DFT results

splitting of Ru(acac)2 adsorbed on Ru(10-11) into surface-bound Ru(CH$_{3}$C(O)CHC(CH$_{2}$)O)(acac) and one H adatom, acac: acetylacetonate by rev-vdW-DF2 (remark: this method missed its lab check) → E$_{a}$ from the adsorbed reactant 0.08 eV
elementary step CH$_{2}$CH(O)CHCH* + * → CH$_{2}$CHO* + C$_{2}$H$_{2}$* on Mo(110) by RPBE//rev-vdW-DF2 (remark: the barrier may be too low, as DFT didn't follow the whole path) → E$_{a}$ from the adsorbed reactant 0.32 eV
splitting of surface-bound TiBr$_{3}$ into surface-bound TiBr$_{2}$ and one bromine adatom on the silicon/titanium-terminated (131) face of C54 TiSi$_{2}$ (a-axis shortest, c-axis longest) by RPBE//rev-vdW-DF2 → E$_{a}$ from the adsorbed reactant 0.62 eV
dissociation of CH$_{3}$C(CH$_{3}$)N* into CH$_{3}$C(CH$_{2}$)N* and H* on Si-terminated hexagonal MoSi$_{2}$(10-11) by r2SCAN+rVV10//rev-vdW-DF2 (remark: the same calculation in rev-vdW-DF2 missed its lab check) → E$_{a}$ from the adsorbed reactant 1.33 eV
surface reaction NHN(ads) → N$_{2}$(ads) + H(ads) on the Mo/N-terminated (001) plane of β-Mo$_{2}$N by RPBE//rev-vdW-DF2 → E$_{a}$ from the adsorbed reactant 0.94 eV
RhCl(CO)$_{2}$* → Rh(CO)$_{2}$* + Cl* on Rh(111) already carrying 9.9 × 10¹⁴ O adatoms/cm², 1.01 nm² cell by optB88-vdW//rev-vdW-DF2 (remark: the same calculation in rev-vdW-DF2 missed its lab check on clean surfaces' barriers; the layer rearranges into a higher form than its reference, and a lower one may exist; the search may have missed a lower arrangement of the layer) → E$_{a}$ from the adsorbed reactant 0.70 eV, reverse activation energy relative to the separately adsorbed products 0.19 eV, apparent activation barrier, referenced to the gas-phase reactant -1.37 eV, E$_{TS}$(covered) − E$_{TS}$(clean), both relative to the gas phase 1.93 eV
reaction Hhfac* → hfac* + H* on Cu(111), Hhfac: hexafluoroacetylacetone (enol), hfac: hexafluoroacetylacetonate by RPBE//rev-vdW-DF2 (remark: the reactant is unbound in this method, so this means little) → E$_{a}$ from the adsorbed reactant 1.06 eV
CH$_{3}$CHC(O)CHCHCHCH(a) → CH$_{2}$CHC(O)CHCHCHCH(a) + H(a) on the Ni(111) facet by optB88-vdW//rev-vdW-DF2 (remark: the same calculation in rev-vdW-DF2 missed its lab check; close to its periodic image, so may depend on the cell's size) → E$_{a}$ from the adsorbed reactant 0.64 eV
splitting of Al(CH$_{3}$)$_{3}$* into Al(CH$_{3}$)$_{2}$* and CH$_{3}$* on the Al$_{3}$Ta(110) surface with aluminum as the outermost layer by optB88-vdW//rev-vdW-DF2 (remark: the same calculation in rev-vdW-DF2 missed its lab check; the saddle is mainly another motion than the bond's breaking) → E$_{a}$ from the adsorbed reactant 0.29 eV, apparent activation barrier, referenced to the gas-phase reactant -0.83 eV
reaction Ni(iPr-amd)2* → Ni(iPr-amd)* + iPr-amd* on Al/Ni-terminated NiAl(110), iPr-amd: N,N'-diisopropylacetamidinate by r2SCAN+rVV10//rev-vdW-DF2 (remark: the same calculation in rev-vdW-DF2 missed its lab check; the barrier may be far too high, as the path may not begin at the reactant's lowest pose; only an estimate, as no saddle converged) → E$_{a}$ from the adsorbed reactant 1.17 eV, apparent activation barrier, referenced to the gas-phase reactant -1.05 eV
CH$_{2}$C(CH$_{2}$)NH* → CH$_{2}$C(CH$_{2}$)N* + H* on the Al-terminated θ-CuAl$_{2}$(001) surface by r2SCAN+rVV10//rev-vdW-DF2 (remark: the same calculation in rev-vdW-DF2 missed its lab check; the surface itself rearranges) → E$_{a}$ from the adsorbed reactant 1.69 eV
the reaction CHC* → C2* + H* on Si-terminated CoSi2(111) by RPBE//rev-vdW-DF2 → E$_{a}$ from the adsorbed reactant 1.44 eV